Task: estimate the HSE06 result for the (11-20) surface of delafossite CuAlO2 in R-3m (10.0 Å film).
Answer: surface energy per unit area 1.34 J/m²

Task: estimate the r2SCAN result for the (0 1 0) face of Sc₃FeC₄ in Immm (film thickness 10.8 Å).
Answer: surface energy per unit area 2.43 J/m²

Task: estimate the MACE-MPA-0+D3(BJ) (machine-learned potential) result for the (0 1 0) face of lithium metatantalate in Cmcm (film thickness 7.5 Å).
Answer: surface energy per unit area 2.87 J/m²

Task: estimate the PET-OMat-S (machine-learned potential) result for the (100) surface of MnPdNiGa in I-4m2 (9.5 Å film).
Answer: surface energy per unit area 1.52 J/m²